Simulation summary

We ran PET-MAD-S 1.6 (machine-learned potential) on the point defect Te_{Sb} in rhombohedral antimony (R-3m, No. 166) (1 in 32) and found that its substitution energy E_sub is 0.19 eV.
We ran HSE06@PBE on a sheet of Hf2ZrSe6 (R-3) (2 layers) and found that its calculated energy band gap is 1.17 eV.
We ran LDA on the (10-10) surface of WN (P63mc) (5.0 Å film) and found that its film thickness measured between the outermost atomic centers is 3.397 Å.
When the point defect B_{i}[0] in Be2YNbSi2 (P-3m1, No. 164) (under +2% of biaxial strain in the (0001) plane (on the ordered crystal's own axes), 24-atom cell, from the pure elements) is calculated with PET-OMat-S (machine-learned potential), the formation energy E_f is 1.53 eV.
When ordered KSnAs0.5Sb0.5 (P3m1, No. 156) is calculated with MACE-MPA-0+D3(BJ) (machine-learned potential) (remark: without LO-TO splitting), the highest phonon wavenumber at q = 0 (without LO–TO splitting) is 186 cm^-1.
We ran GGA-PBEsol on OsFe2NiB4 (Pm, No. 6) and found that its DOS within ~0.4 eV of E_F is 0.596 states/eV per atom, its degree of spin polarisation around E_F is -39.20 % and its maximum local spin moment is 1.395 μB.
When the point defect V_{N}[0] in nitratine (sodium nitrate) (R-3c, No. 167) (30-atom cell, from the pure elements) is calculated with r²SCAN, the formation energy E_f is 2.95 eV.
As measured, the (110) surface of CdTe (F-43m) has an ionisation energy of 5.79 eV (single crystal, (110) face, 1x1 surface). We ran MS2 on a (110) slab of zinc-blende cadmium telluride (11.7 Å film) and found that its E_vac − E_VBM is 5.42 eV.
When NiSi (Pnma) is measured, the formation enthalpy is -89.6 kJ/mol, or -0.464 eV/atom (298 K). When B20 nickel monosilicide is calculated with AM05 (remark: doubtful: it includes the strain energy of another functional's geometry), the formation energy per atom is -0.54 eV/atom.
We ran MACE-MPA-0+D3(BJ) (machine-learned potential) on a (010) slab of ordered GaAs0.5P0.5 (Cm, No. 8) (17.6 Å film) and found that its E_surf is 0.86 J m⁻².
We ran LDA on NaBi (P4/mmm, No. 123) (remark: doubtful) and found that its DOS within ~0.4 eV of E_F is 0.404 states/eV per atom.
We ran GGA-PBE on a (110) slab of beta-molybdenum digermanide (7.1 Å film) and found that its vacuum work function is 4.31 eV.
We ran PET-OMAD-S (machine-learned potential) on a (001) slab of K3SbS4 (potassium thioantimonate) (I-43m, No. 217) (15.3 Å film) and found that its E_surf is 0.23 J m⁻².
When Al2AsSb (R3m) is calculated with SCAN, the m_e* is 0.11 m₀.
When the point defect V_{S}[0] (site 2 of 5) in Hf2TaS5Se (P3m1, No. 156) (36-atom cell) is calculated with PBE+D3(BJ), the mean outward displacement of first-shell atoms from the defect site is 0.014 Å and the maximum host-atom displacement is 0.030 Å.
We ran r2SCAN+D4 on Cu3AgBr4 (P-43m) and found that its optical anisotropy Δn (n_e − n_o) is 0.000.
We ran RPBE on the (110) surface of L10 PdNi (P4/mmm) (5.6 Å film) and found that its DOS within ~0.2 eV of E_F is 1.700 states/eV per atom, its degree of spin polarisation around E_F is -77.71 % and its maximum local spin moment is 0.966 μB.
When the point defect P_{As}[0] (site 1 of 3) in Ga6NP2As3 (Cm, No. 8) (36-atom cell, from the pure elements) is calculated with PET-OMAD-S (machine-learned potential), the formation energy E_f is -0.26 eV.
We ran vdW-DF-cx on Sc4AlInN6 (Cmmm, No. 65) (remark: doubtful: the cell and its end members may not have kept one structure) and found that its Sc2InN3–Sc2AlN3 mixing energy (I4/mmm endmembers as reference) is 20.52 meV atom⁻¹.
We ran LDA on the point defect v_{V}[0] in WVS3Se (P3m1, No. 156) (24-atom cell) and found that its DOS within ~0.4 eV of E_F is 0.373 states/eV per atom.
We ran PBE+D3 on a nanosheet of Ga6TeS5 (remark: doubtful: it includes the strain energy of another functional's geometry) and found that its mixing energy relative to isostructural GaS and GaTe sheets is 13.65 meV atom⁻¹.
When CdHgZnTe3 (Imm2) is calculated with GGA-PBE, the calculated energy band gap is 0.32 eV.
We ran SevenNet-0 (machine-learned potential) on La2ScInO6 (P2_1/c, No. 14) and found that its lowest ω_opt(Γ) (< 0 if imaginary) is 72.81 cm^-1.
We ran HSE on a sheet of ZrTiP2Cl2 (Pm) (1 layer) (remark: doubtful) and found that its electron affinity is 4.49 eV.